Calculated properties

Task: estimate the LAK ΔSCF on r²SCAN geometries result for an O atom (neighbours In at 2.10 Å (which has 4 O), Zn at 2.14 Å (5 O), In at 2.16 Å (5 O), Zn at 2.24 Å (5 O)) in amorphous In-Ga-Zn-O (In:Ga:Zn = 5:1:6) (quenched structure 2, no defects) (remark: not checked against measurements; a learned potential made the glass).
Answer: oxygen 1s core-level binding energy minus its mean value in the film without defects 0.06 eV

Q: What does rev-vdW-DF2 give for TiCl4 adsorbed on a bare RuAl(110) slab (coverage 1.00 per nm², reacted: split into TiCl3 (on Al and Ru) and Cl (on Al and Ru), 1 Ti-Cl bond opened) (remark: the same calculation in r2SCAN+rVV10 missed its lab check; other products may be lower)?
A: The adsorption energy of the reacted state relative to the gas-phase molecule (negative if exothermic) is -2.79 eV.

Task: estimate the optB88-vdW//rev-vdW-DF2 result for CH2N adsorbed on the Si-terminated (112) surface of tetragonal WSi2 (remark: the same calculation in rev-vdW-DF2 missed its lab check).
Answer: formation energy relative to CH4(g), NH3(g) and H2(g) 0.76 eV

Q: What does r²SCAN give for Ru substituting for Ga (Ru_Ga) in GaAl7N8 in Cm (alloy with ordered site occupancies)?
A: The ruthenium Bader net charge at a total defect charge of +3 is 1.63 e, the ruthenium Bader net charge at a total defect charge of +2 is 1.45 e, the ruthenium Bader net charge at a total defect charge of +1 is 1.24 e, the ruthenium Bader net charge at a total defect charge of 0 is 1.02 e and the ruthenium Bader net charge at a total defect charge of -2 is 0.33 e.

Task: estimate the CCSD(T)//ωB97X-D3(BJ) result for the reaction SiHClI2(g) + e⁻ → SiClI2⁻(g) + H(g) (remark: not checked against measurements).
Answer: thermodynamic energy threshold E_thr at 0 K 0.49 eV

Q: What does LDA on r²SCAN+rVV10 geometries give for a shorted capacitor of wurtzite AlN (0001) between Nb(110) electrodes (8 cation planes thick, bcc Nb strained to fit the film, abrupt single-domain model) (remark: the same calculation in HSE06 missed its lab check)?
A: The electron barrier height for polarization directed away from the interface is 1.90 eV, the n-type SBH (polarization into the interface) is 2.34 eV, the hole Schottky barrier height with polarization pointing away from the interface is 2.44 eV and the p-type Schottky barrier with polarisation pointing towards the interface is 2.00 eV.

Q: What does r²SCAN+rVV10 give for the reaction C3H9Si* + H2 → C3H10Si + H* at a full inhibitor layer of (diethylamino)trimethylsilane (bound by SiMe3(NEt2) + H* → SiC3H9* + C4H11N; 0.7 per nm²) on methyl-functionalized amorphous SiO2 (model of SiOCH) with 2.8 Si-CH3/nm² and 1.4 OH/nm² (1.45 nm² surface unit cell) (remark: one patch of a glass that a learned potential made; the slab may have a lower form)?
A: The Bader partial charge on the reacting O atom in the transition-state structure is -1.56 e and the Bader partial charge on the reacting Si atom in the transition-state structure is 2.95 e.

Q: What does B2GP-PLYP-D3(BJ)//ωB97X-D3(BJ) give for the ionizing collision of an electron with a free ZrFCl molecule producing ZrCl + F⁺ + 2e (remark: not checked against measurements; a ground state's spin is unsure)?
A: The thermodynamic energy threshold E_thr at 0 K is 24.26 eV.

Task: estimate the DD-PBE0 on HSE06 geometries result for Cu on Ti's site in anatase TiO2 in I41/amd (charge +2, spin 5/2, about Cs symmetry, nucleus: O with 2 Ti at 1.92 to 1.95 Å and 1 Cu at 1.98 Å, 1.98 Å from the atom with the most spin, mean of 2 alike) (remark: a lower, rearranged state exists).
Answer: isotropic ¹⁷O hyperfine constant A_iso -13.8 MHz, oxygen-17 anisotropic hyperfine constant b, defined by A∥ = a + 2b -4.77 MHz, ¹⁷O NQCC -4.45 MHz and net spin within the atom's Voronoi cell 0.176 electrons

Q: What does r²SCAN+rVV10 give for AlMe3 adsorbed on GaAs(100)-(2×2), ending in As-S pairs (adsorbed without dissociation, 0.78/nm²) (remark: not checked against measurements; counts from the monomer, though the vapour can be largely dimers; at best metastable, as a reacted form is lower in r2SCAN+rVV10)?
A: The Ead (negative values indicate attraction to the surface) is -0.96 eV.

Task: estimate the scalar-relativistic LDA result for an isolated neutral Cl–Os atom pair (lowest potential curve found, separated-atom asymptote set to zero) (remark: not checked against measurements).
Answer: interaction energy at a separation of 0.7 Å 569.1 eV, interaction energy at a separation of 0.8 Å 342.5 eV and interaction energy at a separation of 0.9 Å 207.5 eV

Task: estimate the r²SCAN result for an O atom (bonded to 2 Ga and 1 Zn; 2.93 Å from the defect) at an O vacancy holding one H (charge +1; as H on metal; the missing O was bonded to 1 Ga and 3 Zn; nearest metals Ga at 1.7 Å, Zn at 2.1 Å, Zn at 2.4 Å, Zn at 2.8 Å and Zn at 3.3 Å) in amorphous In-Ga-Zn-O (In:Ga:Zn = 1:3:6) (remark: not checked against measurements; a learned potential made the glass; without the cell's charged background, about 0.2 eV higher per unit of positive charge; with the core hole its sign may differ).
Answer: initial-state O 1s core-level shift (CLS) from the mean O binding energy in the defect-free film 0.35 eV and defect-induced initial-state shift in the O 1s binding energy of the same atom 0.06 eV

Q: What does binary-encounter-Bethe (BEB) theory on Hartree-Fock orbitals with an ωB97M-V threshold give for gaseous tBu-dad (name: 1,4-di-tert-butyl-1,4-diazabutadiene) (remark: not checked against measurements)?
A: The Maxwell-averaged electron ionisation rate coefficient ⟨σv⟩ at Te = 2 eV is 4.4e-16 m³/s, the Maxwell-averaged electron ionisation rate coefficient ⟨σv⟩ at Te = 3 eV is 4e-15 m³/s, the Maxwell-averaged electron ionisation rate coefficient ⟨σv⟩ at Te = 5 eV is 3e-14 m³/s and the Maxwell-averaged electron ionisation rate coefficient ⟨σv⟩ at Te = 10 eV is 1.7e-13 m³/s.

Task: estimate the rev-vdW-DF2 result for the reaction NH2* + O* → NH* + OH* on Al-terminated γ-TiAl(110) (remark: this method missed its lab check; the saddle has no imaginary mode on a rigid slab; a lower minimum lies just before the saddle).
Answer: activation energy Ea (reference: reactants adsorbed separately) 1.02 eV

Task: estimate the PBEsol on HSE06 geometries result for interstitial N in α-Al2O3 in R-3c (charge +1, spin 1, about C1 symmetry) (remark: such values missed their lab check; a lower, rearranged state exists; the ground state is unsure; not corrected for spin contamination; values under 150 MHz may be the supercell's).
Answer: DSS 27651 MHz and magnitude of the spin-spin contribution to the fine-structure parameter E 133 MHz

Task: estimate the ωB97M-V//ωB97X-D3(BJ) result for the gas-phase ion-pair formation e⁻ + Si(NMe2)3(OMe) → Si(NMe2)3⁺ + OCH3⁻ + e⁻ (remark: not checked against measurements).
Answer: thermodynamic energy threshold E_thr at 0 K 8.55 eV

Q: What does PBEsol on r²SCAN geometries give for substitutional Mo solute on the Nb site at a coherent (112) twin boundary in niobium metal (Nb) in Im-3m (after a lateral shift from the ideal structure) (remark: not checked against measurements)?
A: The ΔE_seg (site adjacent to the fault plane, nearest position, negative = segregation favored) is 0.151 eV and the ΔE_seg (most favorable site near the fault, negative = segregation favored) is 0.031 eV.

Q: What does rev-vdW-DF2 give for SiBr2Cl(ads) → SiBr2(ads) + Cl(ads) on hexagonal MoSi2(10-11) (Si termination) (remark: not checked against measurements; the surface itself rearranges)?
A: The reaction energy relative to isolated adsorbed species, without coadsorbate interactions is -0.85 eV.

Task: estimate the transition-state theory on rev-vdW-DF2//r²SCAN+rVV10 result for the reaction Ru(tmm)(CO)3 → Ru(CO)3* + tmm* (Ru(tmm)(CO)3 = tricarbonyl(trimethylenemethane)ruthenium) at a full inhibitor layer of CF3COOH (bound by CF3COOH → C2O2F3* + ½ H2; 6.1 per nm²) on Cu (111), bare (supercell area 1.48 nm², p_gas = 10 Pa) (remark: not checked against measurements; a surface atom is drawn up, over an unknown barrier; from a constrained structure, not a true saddle; the final products' energy is unknown; with estimated vibrations).
Answer: log10 of the site-normalized net reaction rate in s⁻¹ at 150 °C, with competing channels neglected -37.6, log10 of the site-normalized net reaction rate in s⁻¹ at 250 °C, with competing channels neglected -30.5 and log10 of the site-normalized net reaction rate in s⁻¹ at 350 °C, with competing channels neglected -25.6

Q: What does HSE06-D3(BJ)//r²SCAN+rVV10 give for the reaction O-H* + RuO4 → O-RuO3(OH)* on OH-functionalized 4H-SiC(0001) with one group on each top-layer Si atom (0.98 nm² surface unit cell) (remark: r2SCAN+rVV10 missed its lab check on barriers; a higher saddle may lie on the way; on the hexagonally stacked one of this polytype's two terraces; the path was followed in a higher electronic state)?
A: The energy of the transition state with respect to the separated reactants is 1.28 eV.

Q: What does RPBE give for As substituting for Si at the coincidence interface of B20 CoSi(001) with Ta-terminated WC-type TaN(0001) (one solute atom per 1.54 nm², matched at 8:21 surface cells, rotated by 0°, TaN strained by -0.5% and -1.5%) (remark: the same calculation in r2SCAN missed its lab check; an idealized interface, with no sites tried inside the TaN; the interface was relaxed in a higher electronic state; the host has moments that may be an artifact; the conductor would break within itself first)?
A: The ΔW_sep per solute atom (Rice-Wang), solute on the TaN fracture surface, negative for embrittlement is -1.02 eV.

Q: What does r²SCAN give for Ni migration by the vacancy mechanism in Ta4N3 in I4/mmm (an ordered alloy, on Ta's site, paired with a vacancy of Ta) (remark: this method missed its lab check)?
A: The extrinsic diffusion activation energy (fixed vacancy concentration) is 4.01 eV.

Q: What does PBE0-D3(BJ)/SMD//B3LYP-D4 give for the aqueous cleavage of the Si-O bond of Si(OSiH3)2(OH)-OSiH3 (a cluster model of SiO2) by water (helped by NH4⁺) (1 M etchant, 3 more waters treated explicitly, associative channel) (remark: this method missed its lab check; the change with temperature is unreliable)?
A: The base-10 logarithm of the per-bond Eyring rate in s⁻¹ at 80 °C and an etchant concentration of 1 mol L⁻¹ is -1.7.

Task: estimate the ωB97M-V//ωB97X-D3(BJ) result for gaseous Ge(OMe)4 (name: tetramethoxygermane).
Answer: E(cation, optimized) − E(cation, neutral geometry) -0.80 eV

Task: estimate the r²SCAN result for a Zn atom (bonded to 4 O; 3.34 Å from the defect) at an O vacancy holding two H (charge 0; as two H on metals; the missing O was bonded to 3 In and 1 Zn; nearest metals Zn at 1.9 Å, In at 2.2 Å, In at 2.2 Å, In at 2.3 Å and Ga at 3.1 Å) in InGaZnO4 quenched into the amorphous state at 3 K ps⁻¹ (remark: such values missed their lab check; a learned potential made the glass).
Answer: ⁶⁷Zn NQCC (C_Q) 15.8 MHz and quadrupolar asymmetry parameter ηQ 0.56

Task: estimate the r²SCAN result for V_O defect in the interface region of a-Al2O3 on a-InGaZn4O7 (3.7 Å from interface 1 in a-InGaZn4O7, coordinated by 1 In and 3 Zn) (remark: one site in one model; the glass itself may hold the carrier; not converged with the cell's size; a lower structure may be missing; the same calculation in HSE06 missed its lab check).
Answer: thermodynamic transition level ε(+2/0) relative to the valence band maximum of amorphous InGaZn4O7 1.11 eV

Q: What does r²SCAN give for an O atom (bonded to 2 In, 1 Ga and 1 Zn; 3.11 Å from the defect) at an O vacancy holding one H (charge -1; as H on metal; the missing O was bonded to 2 In and 2 Zn; nearest metals Zn at 2.0 Å, In at 2.3 Å, In at 2.4 Å, Ga at 2.5 Å and Zn at 2.6 Å) in amorphous In-Ga-Zn oxide (In:Ga:Zn = 3:1:1) (remark: not checked against measurements; a learned potential made the glass; it may ionize in a larger cell; metals trap two of the electrons, and in HSE06 such forms are almost never as stable as charge +1; without the cell's charged background, about 0.2 eV higher per unit of positive charge; with the core hole its sign may differ)?
A: The initial-state O 1s core-level shift (CLS) from the mean O binding energy in the defect-free film is 0.26 eV and the defect-induced initial-state shift in the O 1s binding energy of the same atom is 0.05 eV.

Q: What does r²SCAN give for an O atom (bonded to 2 Ga and 2 Zn; 2.77 Å from the defect) at an O vacancy holding one H (charge -1; as H on metal; the missing O was bonded to 2 Ga and 2 Zn; nearest metals Ga at 1.3 Å, Zn at 1.8 Å, Zn at 2.1 Å, Zn at 3.2 Å and Zn at 3.4 Å) in amorphous Ga-Zn oxide (Ga:Zn = 1:1) (remark: not checked against measurements; a learned potential made the glass; metals trap two of the electrons, and in HSE06 such forms are almost never as stable as charge +1; without the cell's charged background, about 0.2 eV higher per unit of positive charge; with the core hole its sign may differ)?
A: The initial-state O 1s core-level shift (CLS) from the mean O binding energy in the defect-free film is 0.29 eV and the defect-induced initial-state shift in the O 1s binding energy of the same atom is 0.15 eV.

Q: What does harmonic transition-state theory on r²SCAN+rVV10//rev-vdW-DF2 give for the dissociation of adsorbed PO into adsorbed O and P on the Ni-terminated δ-Ni2Si(100) surface (lattice parameters b < a < c) (remark: the same calculation in rev-vdW-DF2 missed its lab check on barriers)?
A: The log10 of the forward rate constant in s⁻¹ at 200 °C is 11.9, the log10 of the forward rate constant in s⁻¹ at 300 °C is 12.0 and the log10 of the forward rate constant in s⁻¹ at 400 °C is 12.1.

Q: What does r²SCAN give for a-TiN (spin-degenerate calculation) (remark: a learned potential made the glass)?
A: The mean QTAIM (Bader) charge of N is -1.73 e and the mean QTAIM (Bader) charge of Ti is 1.73 e.

Q: What does PBE0-D3(BJ)/SMD//B3LYP-D4 with no outer waters give for the complexation equilibrium [Ni(H2O)6]²⁺ + C4H5NO4²⁻ ⇌ [Ni(C4H5NO4)(H2O)3] + 3 H2O in water (ligand, in any protonation state: L-aspartate) (remark: the same calculation in ωB97M-V/SMD missed its lab check; the method's mean absolute error on like measurements is 8.8 log units)?
A: The binding constant expressed as log10 K at 25 °C is 23.3.

Task: estimate the r²SCAN+rVV10 result for one Cu atom on a substrate-free 1T-HfSe2 single layer with an isolated Se vacancy in the upper atomic plane of Se (landing site when arriving from above) (remark: the spin state depends on the k-mesh).
Answer: Hirshfeld magnetic moment of Cu 0.01 μB and total magnetic moment 1 μB